* clean antimony-terminated silicon (001) surface, 2×1, neutral S atom on Si's site, surface cell area 2.36 nm²: RPBE//r2SCAN+rVV10 (remark: r2SCAN+rVV10 missed its lab check; may include the trapping of the dopant's carrier; the dopant has lost some of that site's bonds) energy of the atom in the second layer relative to the ninth layer -0.82 eV, fourth-layer segregation energy between the dimer rows, referenced to the ninth layer, negative if favourable 0.03 eV
* fluorinated monoclinic HfO2(-111) surface (18.3 F/nm²), surface Hf atom (bonded to 3 O and 4 F, and to I of the adsorbate; 2.3 Å below the adsorbate-free surface's top heavy atom) beside intact adsorbed HfI4, surface coverage 0.76 nm⁻²: PBEsol ΔSCF on r2SCAN+rVV10 geometries (remark: its lab check passed, but had no case like this; the surface is metastable, as it has a lower form; at best metastable, as a reacted form is lower; a bond of the surface opens; less sure, as electrons probably drifted into a level that the hole pulls down; less sure for a transition metal in a compound) Hf 4f7/2 binding energy shift relative to the substrate peak 0.66 eV
* reconstructed C54 TiSi2(001) slab with 15.3 O per nm² adsorbed, surface unit cell of 1.57 nm²: rev-vdW-DF2//r2SCAN+rVV10 (remark: a rebuilt layer, which a real surface needn't reach) work function Φ 4.88 eV, change in surface work function compared with the surface before modification 0.30 eV
* vanadium aluminum carbide (#194), interstitial nitrogen (N_i) diffusion: PBEsol on rescaled r2SCAN geometries (remark: not checked against measurements) migration energy for three-dimensional diffusion excluding zero-point energy 3.73 eV, 3D diffusion barrier with r2SCAN zero-point correction 3.73 eV
* ionization of neutral Ba(C6H6O7)(H2O)8 in water yielding the Ba(C6H5O7)(H2O)5⁻ anion, H⁺ and 3 H2O, ligand, in any protonation state: citrate: PBE0-D3(BJ)/SMD//B3LYP-D4 with no outer waters and a literature proton hydration energy (remark: the same calculation in ωB97M-V/SMD missed its lab check; the method's mean absolute error on like measurements is 4.1 log units) acidity constant pK_a at 25 °C 2.9
* clean Ge(001) 2×1, reaction Sb(CH3)3(g) → Sb(CH3)2* + CH3* (dissociative adsorption; the two halves go to facing atoms of two dimer rows) at whichever two nearby dimer atoms give the lowest path (bare Ge and bare Ge), surface cell area 2.56 nm²: RPBE//r2SCAN+rVV10 (remark: not checked against measurements) precursor-state adsorption energy before reaction (negative = bound) -0.46 eV, energy of the product relative to the separated reactants -0.70 eV, product energy referenced to the separated reactants, at the energetically preferred site found -1.08 eV
* tantalum trialuminide (#139), D0₂₂ type, tensile loading along [100] superimposed on 4 GPa hydrostatic pressure held fixed, remaining stresses relaxed, stress and strain referred to the pressurized reference state: r2SCAN transverse strain ε_⊥ orthogonal to [010] and the load under an applied tensile strain of 1% -0.1 %, transverse strain ε_⊥ orthogonal to [010] and the load under an applied tensile strain of 2.5% -0.3 %, transverse strain ε_⊥ orthogonal to [010] and the load under an applied tensile strain of 5% -0.5 %, transverse strain ε_⊥ orthogonal to [010] and the load under an applied tensile strain of 7.5% -0.6 %, transverse strain ε_⊥ orthogonal to [010] and the load under an applied tensile strain of 10% -0.6 %, transverse strain ε_⊥ orthogonal to [010] and the load under an applied tensile strain of 12.5% -0.4 %
* amorphous In-Ga oxide (In:Ga = 2:1), In atom (bonded to 6 O at 2.13 to 2.46 Å), defect-free, quenched sample 7: LAK on r2SCAN geometries (remark: such values missed their lab check, which had only other elements; a learned potential made the glass) C_Q(¹¹⁵In) 174 MHz
* cleavage of SiH2I2* into SiHI2* + H* on a δ-Ni2Si(100) slab (cell axes b < a < c) terminated by Ni and pre-covered by 13.4 Si per nm², 1.05 nm² surface supercell: r2SCAN+rVV10//rev-vdW-DF2 (remark: the same calculation in rev-vdW-DF2 missed its lab check on clean surfaces' barriers; the surface itself rearranges; it binds differently on the clean surface) change in apparent activation energy relative to the clean surface, both measured from the gas phase 2.46 eV
* boron nitride (#216), Va_N, total magnetic moment 0 μB for q = +1 and 1 μB for q = 0: r2SCAN (remark: this method missed its lab check) trap level E_t − E_v (+/0) 3.98 eV, trap depth E_c − E_t (+/0) 1.01 eV
* monoclinic zirconium oxide, N_O–Nb_Zr center, lowest-energy configuration for each charge state: DD-r2SCAN (remark: the supercell may bias an open shell's anisotropy; not checked against measurements) strain derivative of the defect formation energy, dE_f/dε, for biaxial tension in the (001) plane, q = -1, E_F at the VBM -12 meV/%, dE_f/dε (uniaxial stress ∥ [100], tensile ε > 0, q = -1, E_F = E_VBM) -42 meV/%
* MoO2Br2 adsorbed on the Si-terminated Mo5Si3(110) surface: r2SCAN+rVV10//rev-vdW-DF2 (remark: the same calculation in rev-vdW-DF2 missed its lab check) adsorption energy E_ads (negative = bound) -3.33 eV, formation energy ΔE_f with respect to solid molybdenum and gaseous HBr, H2O and H2 -3.80 eV